We ran r2SCAN on BP (F-43m) with Sn on 6.25% of the B sites (2.7×10²¹ cm⁻³) (periodic array of neutral dopants, at the undoped r2SCAN lattice, no spin-orbit coupling) (remark: the same calculation in HSE06 missed its lab check) and found that its calculated change in the band gap (undoped host with as many electrons in jellium) is -0.020 eV, its optical effective mass (undoped host with as many electrons in jellium) is 0.443 m_e and its unscreened plasma energy (undoped host with as many electrons in jellium) is 2.89 eV.
We ran TASK on r2SCAN geometries on I_S-doped wurtzite CdS (P63mc, 1.39% of S sites, 2.8×10²⁰ cm⁻³) (neutral dopants in a periodic supercell, lattice constants fixed at the undoped r2SCAN+rVV10 values, without SOC) (remark: the same calculation in HSE06 missed its lab check) and found that its calculated change in the band gap (undoped host with as many electrons in jellium) is -0.025 eV, its rise of the absorption edge (undoped host with as many electrons in jellium) is 0.642 eV, its optical effective mass (undoped host with as many electrons in jellium) is 0.330 m_e and its unscreened plasma energy (undoped host with as many electrons in jellium) is 1.08 eV.
When GaP:Be (F-43m, [Be] = 1.5×10²¹ cm⁻³, 6.25% of the Ga sublattice) (periodic dopants in charge state q = 0, undoped lattice parameters from r2SCAN, w/o SOC) is calculated with r2SCAN (remark: the same calculation in HSE06 missed its lab check), the calculated change in the band gap (undoped host with as many holes in jellium) is 0.047 eV, the optical effective mass (undoped host with as many holes in jellium) is 0.488 m_e and the unscreened plasma energy (undoped host with as many holes in jellium) is 2.09 eV.
When MgZnO2 (Pmc21) with In on 3.12% of the Zn sites (6.6×10²⁰ cm⁻³) (ordered alloy, periodic array of neutral dopants, at the undoped r2SCAN lattice, no spin-orbit coupling) is calculated with r2SCAN (remark: the same calculation in HSE06 missed its lab check), the calculated change in the band gap (undoped host with as many electrons in jellium) is -0.014 eV, the rise of the absorption edge (undoped host with as many electrons in jellium) is 0.747 eV, the optical effective mass (undoped host with as many electrons in jellium) is 0.438 m_e and the unscreened plasma energy (undoped host with as many electrons in jellium) is 1.44 eV.
We ran LAK on r2SCAN geometries on Zn2SnO4 (P4122) with 3.12% of the O sites occupied by F (1.5×10²¹ cm⁻³) (neutral periodic dopants (3 Zn, 1 Sn neighbours), undoped r2SCAN lattice, 1 site symmetry, no spin-orbit) (remark: the same calculation in HSE06 missed its lab check; another form is close in energy, and other methods may prefer it) and found that its calculated change in the band gap (undoped host with as many electrons in jellium) is -0.008 eV, its rise of the absorption edge (undoped host with as many electrons in jellium) is 1.353 eV, its optical effective mass (undoped host with as many electrons in jellium) is 0.465 m_e and its unscreened plasma energy (undoped host with as many electrons in jellium) is 2.14 eV.
We ran TASK on r2SCAN geometries on cubic SrTiO3 (Pm-3m) doped with Ta on 12.5% of the Ti sites (2.1×10²¹ cm⁻³) (periodic dopants in charge state q = 0, undoped lattice parameters from r2SCAN, w/o SOC) (remark: the same calculation in HSE06 missed its lab check; forms that distort the whole host were lower) and found that its calculated change in the band gap (undoped host with as many electrons in jellium) is 0.203 eV, its optical effective mass (undoped host with as many electrons in jellium) is 0.807 m_e and its unscreened plasma energy (undoped host with as many electrons in jellium) is 1.89 eV.
When hexagonal wurtzite-phase CdS, space group P6₃mc (No. 186), with Ga on 6.25% of the Cd sites (1.2×10^21 cm^-3) (neutral dopants in a periodic supercell, lattice constants fixed at the undoped r2SCAN+rVV10 values, without SOC) is calculated with TASK on r2SCAN geometries (remark: the same calculation in HSE06 missed its lab check), the calculated change in the band gap (undoped host with as many electrons in jellium) is -0.111 eV, the rise of the absorption edge (undoped host with as many electrons in jellium) is 1.225 eV, the optical effective mass (undoped host with as many electrons in jellium) is 0.521 m_e and the unscreened plasma energy (undoped host with as many electrons in jellium) is 1.82 eV.
We ran HSE06 on r2SCAN geometries on α-Ga2O3 (R-3c) containing 1.3×10²¹ cm⁻³ substitutional H on O sites (2.08% site fraction) (periodic dopants in charge state q = 0, undoped lattice parameters from r2SCAN, w/o SOC) (remark: this method missed its lab check) and found that its calculated change in the band gap (undoped host with as many electrons in jellium) is -0.138 eV, its optical effective mass (undoped host with as many electrons in jellium) is 0.411 m_e and its unscreened plasma energy (undoped host with as many electrons in jellium) is 2.08 eV.
When zinc-doped GaSb (F-43m) with a dopant concentration of 5.5×10²⁰ atoms/cm³ (3.12% of the gallium replaced) (neutral dopants in a periodic supercell, lattice constants fixed at the undoped r2SCAN+rVV10 values, without SOC) is calculated with r2SCAN (remark: the same calculation in HSE06 missed its lab check), the calculated change in the band gap (undoped host with as many holes in jellium) is 0.001 eV, the rise of the absorption edge (undoped host with as many holes in jellium) is 0.487 eV, the optical effective mass (undoped host with as many holes in jellium) is 0.321 m_e and the unscreened plasma energy (undoped host with as many holes in jellium) is 1.54 eV.
When MgZnO2 (Pmc21) with Ga on 6.25% of the Zn sites (1.3×10²¹ cm⁻³) (ordered alloy, periodic array of neutral dopants, at the undoped r2SCAN lattice, no spin-orbit coupling) is calculated with r2SCAN (remark: the same calculation in HSE06 missed its lab check), the calculated change in the band gap (undoped host with as many electrons in jellium) is -0.030 eV, the rise of the absorption edge (undoped host with as many electrons in jellium) is 1.085 eV, the optical effective mass (undoped host with as many electrons in jellium) is 0.505 m_e and the unscreened plasma energy (undoped host with as many electrons in jellium) is 1.90 eV.
We ran LAK on r2SCAN geometries on cubic ZnS (F-43m) with a 1.56% Br fraction on the S sublattice (4.0×10²⁰ cm⁻³) (periodic dopants in charge state q = 0, undoped lattice parameters from r2SCAN, w/o SOC) (remark: the same calculation in HSE06 missed its lab check) and found that its calculated change in the band gap (undoped host with as many electrons in jellium) is -0.001 eV, its rise of the absorption edge (undoped host with as many electrons in jellium) is 0.741 eV, its optical effective mass (undoped host with as many electrons in jellium) is 0.375 m_e and its unscreened plasma energy (undoped host with as many electrons in jellium) is 1.21 eV.
We ran TASK on r2SCAN geometries on MgZnO2 (Pmc21) with 6.25% of the Mg sites occupied by Ce (1.3×10²¹ cm⁻³) (ordered alloy, neutral dopants in a periodic supercell, undoped r2SCAN lattice parameters, without SOC) (remark: the same calculation in HSE06 missed its lab check) and found that its calculated change in the band gap (undoped host with as many electrons in jellium) is -0.095 eV, its rise of the absorption edge (undoped host with as many electrons in jellium) is 0.948 eV, its optical effective mass (undoped host with as many electrons in jellium) is 0.512 m_e and its unscreened plasma energy (undoped host with as many electrons in jellium) is 1.89 eV.
We ran TASK on r2SCAN geometries on Si-doped In2O3 (Ia-3, 4.8×10²⁰ cm⁻³, 1.56% of In sites substituted) (periodic neutral impurity centers of point group -3, first coordination shell of 6 O, pristine r2SCAN lattice vectors, non-SOC calculation) (remark: the same calculation in HSE06 missed its lab check; another form is close in energy, and other methods may prefer it) and found that its calculated change in the band gap (undoped host with as many electrons in jellium) is -0.025 eV, its rise of the absorption edge (undoped host with as many electrons in jellium) is 0.746 eV, its optical effective mass (undoped host with as many electrons in jellium) is 0.344 m_e and its unscreened plasma energy (undoped host with as many electrons in jellium) is 1.38 eV.
When AlAs (F-43m) with Si on 6.25% of the Al sites (1.4×10²¹ cm⁻³) (periodic array of neutral dopants, at the undoped r2SCAN lattice, no spin-orbit coupling) is calculated with TASK on r2SCAN geometries (remark: the same calculation in HSE06 missed its lab check), the calculated change in the band gap (undoped host with as many electrons in jellium) is -0.101 eV, the optical effective mass (undoped host with as many electrons in jellium) is 0.408 m_e and the unscreened plasma energy (undoped host with as many electrons in jellium) is 2.15 eV.
We ran TASK on r2SCAN+rVV10 geometries on antimony-doped 2H-MoSe2 (P63/mmc) at a doping level of 3.2×10²⁰ atoms/cm³ (1% Se-site substitution) (bulk layered structure, periodically repeated neutral impurities, r2SCAN+rVV10 lattice of the pure host, spin-orbit coupling not included) (remark: the same calculation in HSE06 missed its lab check) and found that its calculated change in the band gap (undoped host with as many holes in jellium) is 0.003 eV, its optical effective mass (undoped host with as many holes in jellium) is 0.911 m_e and its unscreened plasma energy (undoped host with as many holes in jellium) is 0.699 eV.
We ran TASK on r2SCAN geometries on cubic BN (F-43m) doped with C on 3.12% of the N sites (2.7×10²¹ cm⁻³) (neutral dopants in a periodic supercell, lattice constants fixed at the undoped r2SCAN values, -43m site symmetry, without SOC) (remark: the same calculation in HSE06 missed its lab check; another form is close in energy, and other methods may prefer it) and found that its calculated change in the band gap (undoped host with as many holes in jellium) is 0.058 eV, its optical effective mass (undoped host with as many holes in jellium) is 0.697 m_e and its unscreened plasma energy (undoped host with as many holes in jellium) is 2.29 eV.
We ran r2SCAN on SiC (polytype 3C, space group F-43m, dopant Se, Si-site dopant occupancy 3.12%, concentration 1.5×10²¹ cm⁻³) (neutral dopants in a periodic supercell, lattice constants fixed at the undoped r2SCAN values, -43m site symmetry, without SOC) (remark: the same calculation in HSE06 missed its lab check; another form is close in energy, and other methods may prefer it) and found that its calculated change in the band gap (undoped host with as many electrons in jellium) is -0.027 eV, its optical effective mass (undoped host with as many electrons in jellium) is 0.411 m_e and its unscreened plasma energy (undoped host with as many electrons in jellium) is 3.18 eV.
When SiGe (F-43m) with Cd on 6.25% of the Ge sites (1.5×10²¹ cm⁻³) (ordered alloy, periodic array of neutral dopants, at the undoped r2SCAN lattice, no spin-orbit coupling) is calculated with r2SCAN (remark: the same calculation in HSE06 missed its lab check), the calculated change in the band gap (undoped host with as many holes in jellium) is 0.064 eV, the optical effective mass (undoped host with as many holes in jellium) is 0.394 m_e and the unscreened plasma energy (undoped host with as many holes in jellium) is 3.20 eV.
When hexagonal wurtzite-phase CdS, space group P6₃mc (No. 186), with Cl on 6.25% of the S sites (1.2×10^21 cm^-3) (neutral dopants in a periodic supercell, lattice constants fixed at the undoped r2SCAN+rVV10 values, without SOC) is calculated with HSE06 on r2SCAN geometries (remark: this method missed its lab check), the calculated change in the band gap (undoped host with as many electrons in jellium) is -0.145 eV, the rise of the absorption edge (undoped host with as many electrons in jellium) is 1.536 eV, the optical effective mass (undoped host with as many electrons in jellium) is 0.469 m_e and the unscreened plasma energy (undoped host with as many electrons in jellium) is 1.92 eV.
We ran LAK on r2SCAN geometries on Ta-substituted R3m InGaZnO4 (In-site fraction 4%, dopant density 4.9×10²⁰ cm⁻³) (Ga and Zn ordered into separate layers, periodic impurities in the neutral charge state, lattice vectors from r2SCAN before doping, SOC off) (remark: the same calculation in HSE06 missed its lab check) and found that its calculated change in the band gap (undoped host with as many electrons in jellium) is 0.012 eV, its rise of the absorption edge (undoped host with as many electrons in jellium) is 1.133 eV, its optical effective mass (undoped host with as many electrons in jellium) is 0.415 m_e and its unscreened plasma energy (undoped host with as many electrons in jellium) is 1.81 eV.
We ran LAK on r2SCAN geometries on cubic SrTiO3 (Pm-3m) with a 1.23% Cl fraction on the O sublattice (6.2×10²⁰ cm⁻³) (periodic dopants in charge state q = 0, undoped lattice parameters from r2SCAN, w/o SOC) (remark: the same calculation in HSE06 missed its lab check; forms that distort the whole host were lower) and found that its calculated change in the band gap (undoped host with as many electrons in jellium) is 0.053 eV, its optical effective mass (undoped host with as many electrons in jellium) is 0.750 m_e and its unscreened plasma energy (undoped host with as many electrons in jellium) is 1.07 eV.
When GaSb:Ge (F-43m, [Ge] = 1.1×10²¹ cm⁻³, 6.25% of the Ga sublattice) (neutral dopants in a periodic supercell, lattice constants fixed at the undoped r2SCAN+rVV10 values, without SOC) is calculated with HSE06 on r2SCAN geometries (remark: this method missed its lab check), the calculated change in the band gap (undoped host with as many electrons in jellium) is -0.010 eV.
When Nb-substituted R3m InGaZnO4 (In-site fraction 6.25%, dopant density 7.7×10²⁰ cm⁻³) (Ga, Zn in separate layers, ordered array of neutral dopants, undoped-host r2SCAN cell, site point group 3m, SOC off) is calculated with LAK on r2SCAN geometries (remark: the same calculation in HSE06 missed its lab check; another form is close in energy, and other methods may prefer it), the calculated change in the band gap (undoped host with as many electrons in jellium) is 0.010 eV, the rise of the absorption edge (undoped host with as many electrons in jellium) is 0.990 eV, the optical effective mass (undoped host with as many electrons in jellium) is 0.393 m_e and the unscreened plasma energy (undoped host with as many electrons in jellium) is 1.64 eV.
We ran r2SCAN on r2SCAN+rVV10 geometries on bromine-doped 2H-MoSe2 (P63/mmc) at a doping level of 6.7×10²⁰ atoms/cm³ (2.08% Se-site substitution) (bulk layered structure, periodically repeated neutral impurities, r2SCAN+rVV10 lattice of the pure host, spin-orbit coupling not included) (remark: the same calculation in HSE06 missed its lab check) and found that its calculated change in the band gap (undoped host with as many electrons in jellium) is -0.002 eV.
When CdTe (F-43m) with Na on 3.12% of the Cd sites (4.5×10²⁰ cm⁻³) (periodic array of neutral dopants, at the undoped r2SCAN+rVV10 lattice, no spin-orbit coupling) is calculated with HSE06 on r2SCAN geometries (remark: this method missed its lab check), the calculated change in the band gap (undoped host with as many holes in jellium) is 0.000 eV, the rise of the absorption edge (undoped host with as many holes in jellium) is 0.265 eV, the optical effective mass (undoped host with as many holes in jellium) is 0.591 m_e and the unscreened plasma energy (undoped host with as many holes in jellium) is 1.03 eV.
We ran HSE06 on r2SCAN geometries on cubic SrTiO3 (Pm-3m) doped with Cl on 2.08% of the O sites (1.0×10²¹ cm⁻³) (periodic dopants in charge state q = 0, undoped lattice parameters from r2SCAN, w/o SOC) (remark: this method missed its lab check; forms that distort the whole host were lower) and found that its calculated change in the band gap (undoped host with as many electrons in jellium) is 0.056 eV, its optical effective mass (undoped host with as many electrons in jellium) is 0.682 m_e and its unscreened plasma energy (undoped host with as many electrons in jellium) is 1.46 eV.
We ran r2SCAN on GaAlAs2 (P-4m2) doped with sulfur to 3.4×10²⁰ cm⁻³ (1.56% of the arsenic sites) (ordered alloy, neutral dopants in a periodic supercell, undoped r2SCAN lattice parameters, without SOC) (remark: the same calculation in HSE06 missed its lab check) and found that its calculated change in the band gap (undoped host with as many electrons in jellium) is -0.002 eV.
We ran TASK on r2SCAN geometries on InN (P63mc) with Te on 6.25% of the N sites (2.0×10²¹ cm⁻³) (periodic array of neutral dopants, at the undoped r2SCAN lattice, no spin-orbit coupling) (remark: the same calculation in HSE06 missed its lab check) and found that its calculated change in the band gap (undoped host with as many electrons in jellium) is -0.103 eV, its rise of the absorption edge (undoped host with as many electrons in jellium) is 2.265 eV, its optical effective mass (undoped host with as many electrons in jellium) is 0.525 m_e and its unscreened plasma energy (undoped host with as many electrons in jellium) is 2.29 eV.
When sulfur-doped BAs (F-43m) with a dopant concentration of 5.7×10²⁰ atoms/cm³ (1.56% of the arsenic replaced) (periodic dopants in charge state q = 0, undoped lattice parameters from r2SCAN, w/o SOC) is calculated with r2SCAN (remark: the same calculation in HSE06 missed its lab check), the calculated change in the band gap (undoped host with as many electrons in jellium) is -0.005 eV, the optical effective mass (undoped host with as many electrons in jellium) is 0.330 m_e and the unscreened plasma energy (undoped host with as many electrons in jellium) is 1.54 eV.
When InAlP2 (P-4m2) with Si on 6.25% of the Al sites (6.8×10²⁰ cm⁻³) (ordered alloy, periodic array of neutral dopants, at the undoped r2SCAN lattice, no spin-orbit coupling) is calculated with r2SCAN (remark: the same calculation in HSE06 missed its lab check), the calculated change in the band gap (undoped host with as many electrons in jellium) is -0.010 eV.
We ran HSE06 on r2SCAN geometries on BAs (F-43m) with C on 3.12% of the B sites (1.1×10²¹ cm⁻³) (periodic array of neutral dopants, at the undoped r2SCAN lattice, no spin-orbit coupling) (remark: this method missed its lab check) and found that its calculated change in the band gap (undoped host with as many electrons in jellium) is -0.030 eV, its optical effective mass (undoped host with as many electrons in jellium) is 0.366 m_e and its unscreened plasma energy (undoped host with as many electrons in jellium) is 2.07 eV.